DFT results

compound; space group; system; functional; calculated band gap by G0W0 [eV]
lithium hexafluoroniobate; P-31c; -; G0W0 from r²SCAN; 9.97
HgF2·H2O; P21/m; -; G0W0 from r²SCAN; 4.63
InNbMoO7; P-3; -; G0W0 from r²SCAN; 4.91
hexagonal lanthanum oxysulfide; -; -; G0W0 from r²SCAN; 4.70
RaBON; R-3c; -; G0W0 from r²SCAN; 4.20
Ra2PO2N2H; P212121; -; G0W0 from r²SCAN; 4.84
UO2(SeO4); P21/c; -; G0W0 from r²SCAN; 5.69
MgCO3; Pnma; -; G0W0 from r²SCAN; 8.80
Ba2Ge5N8; Pmn21; against: water; G0W0 from r²SCAN; 3.73
Cs2RbAl2AsSe3; Pnma; -; G0W0 from r²SCAN; 3.35
Li2PbZnS4; I-4; -; G0W0 from r²SCAN; 2.55
Sn(SeO4)F2; P4/n; -; G0W0 from r²SCAN; 7.08
Y2ScO3(OH)Se; R-3m; -; G0W0 from r²SCAN; 4.04
BiAlO3; R-3; -; G0W0 from r²SCAN; 4.84
Li2HgCl4; Imma; -; G0W0 from r²SCAN; 4.54
Pt4Br7F9; P1; -; G0W0 from r²SCAN; 2.97
SnSiO2F4; Cmme; -; G0W0 from r²SCAN; 7.87
In3Ga4O9(AsO4); R-3; -; G0W0 from r²SCAN; 3.32
K2GeAs2; Ibam; -; G0W0 from r²SCAN; 1.91
Sc3AlO6; R-3; -; G0W0 from r²SCAN; 7.29
Na2MgB4C4; P2/c; -; G0W0 from r²SCAN; 2.02
Sc3BO6; Pnma; -; G0W0 from r²SCAN; 7.04
potassium amide; P21/m; -; G0W0 from r²SCAN; 5.07
CsMgScSe2S; P21/m; -; G0W0 from r²SCAN; 3.80